Simulation summary

EuPt2Al2 in I4/mmm, No. 139 by DFT-r2SCAN -> density 10.29 g/cm³, energy above competing phases -55 meV/atom, cohesive energy 5.28 eV/atom, states at Fermi level 0.58 per eV per atom
BeHPO4·5H2O in P1, No. 1 by r2SCAN+rVV10 -> formation energy -1.46 eV/atom
MnGa in Pmma, No. 51 by DFT-r2SCAN -> formation energy -0.18 eV/atom
Ca5Ni2B4N6 in P-4m2, No. 115, spin-restricted by DFT-PBE -> volume 13.8 Å³/atom
CeB4C2 in I4/mmm, No. 139 by DFT-PBE -> largest atomic moment 0.26 μB, magnetisation 0.05 T, size of the spin polarisation at Fermi level 72 %, lead of parallel spins over the best other order 3 meV per magnetic atom
ScTa4B4C in Immm, No. 71 by DFT-PBE -> volume 11.7 Å³/atom
2H-CuAlO2 in P63/mmc, No. 194 by DFT-r2SCAN -> density 5.14 g/cm³, energy above competing phases -30 meV/atom, cohesive energy 5.58 eV/atom; vs experimental value: CuAlO2 (delafossite, R-3m): density = 5.06 g/cm³
IrSBr in F-43m, No. 216 by DFT-PBE -> net magnetic moment 0.00 μB/atom
alpha-NaOH by G0W0 with the Bethe-Salpeter equation (from r2SCAN) -> calculated optical gap by G0W0 and the Bethe-Salpeter equation 5.60 eV, energy of the lowest direct exciton by G0W0 and the Bethe-Salpeter equation 5.60 eV, calculated binding energy of the exciton that the optical gap counts 1.26 eV
CoO2H in Pnnm, No. 58 by PBEsol, harmonic -> lowest optical phonon at Γ (negative if imaginary) by PBEsol -152 cm⁻¹, highest phonon at Γ without the LO shift by PBEsol 1485 cm⁻¹, lowest phonon among the waves that double the cell (negative if imaginary) by PBEsol 57 cm⁻¹, most imaginary phonon (negative, or 0 if there is none) by PBEsol -152 cm⁻¹, top of the phonon spectrum by PBEsol 1502 cm⁻¹
KCaBiI6 in R3, No. 146 by vdW-DF-cx -> formation energy -1.05 eV/atom
CoH3TeO6 in P63, No. 173 by r2SCAN+rVV10 -> formation energy -1.10 eV/atom
Ag2AuAsS4 in Pmn21, No. 31 by r2SCAN+rVV10 -> bulk modulus 51 GPa
CsLiS in P213, No. 198 by DFT-r2SCAN -> density 3.53 g/cm³, energy above competing phases 35 meV/atom, cohesive energy 3.08 eV/atom
breathing pyrochlore CuGaCr4S8 by DFT-r2SCAN -> net magnetic moment 0.00 μB/atom
chalcopyrite CdGeP2 by DFT-HSE06 -> calculated band gap 1.75 eV; vs experimental value: band gap = 1.72 eV (chalcopyrite, 298 K, direct)